Computed values

hexagonal GaN, Li_{Ga}–Ca_{Ga} complex, charge -2, spin 1/2, about Cs symmetry, nucleus: N with 3 Ga at 1.88 to 1.89 Å and 1 Li at 2.00 Å, 3.11 Å from the atom with the most spin, mean of 2 alike by PBEsol on HSE06 geometries → isotropic ¹⁴N hfcc 3.46 MHz, nitrogen-14 anisotropic hyperfine parameter (A∥ − a)/2 2.68 MHz, ¹⁴N quadrupole coupling constant e²qQ/h -1.82 MHz, integrated spin magnetization in the atom's Voronoi volume 0.054 electrons
w-AlN, Cd_{Al} center, charge 0, spin 1/2, about C3v symmetry, nucleus: N with 3 Al at 1.83 to 1.87 Å and 1 Cd at 2.12 Å, 3.49 Å from the atom with the most spin, mean of 3 alike by DFT-HSE06 → isotropic ¹⁴N hfcc 1.34 MHz, nitrogen-14 anisotropic hyperfine parameter (A∥ − a)/2 3.14 MHz, ¹⁴N quadrupole coupling constant e²qQ/h 1.21 MHz, nuclear quadrupole coupling asymmetry η 0.32, integrated spin magnetization in the atom's Voronoi volume 0.058 electrons, l = 0 projected spin population in the atom's PAW sphere 0.001 electrons
BN [F-43m], Si on B's site next to a vacancy of N, charge -1, spin 1/2, about C1 symmetry, nucleus: N with 4 B at 1.55 to 1.58 Å, 1.55 Å from the atom with the most spin by r2SCAN on HSE06 geometries (remark: in a test radical the isotropic part was over 25% off the all-electron value) → isotropic ¹⁴N hfcc 12.8 MHz, nitrogen-14 anisotropic hyperfine parameter (A∥ − a)/2 2.34 MHz